With rSCAN, we obtain for Fe2P-type Pd2Ge a density of states N(E) averaged over approximately EF ± 0.4 eV of 0.231 states/eV per atom.

Calculations on MgLaAu4Zn2 (R-3m, rhombohedral) with hybrid DFT (HSE06) yield a density of states N(E) averaged over approximately EF ± 0.4 eV of 0.367 states/eV per atom.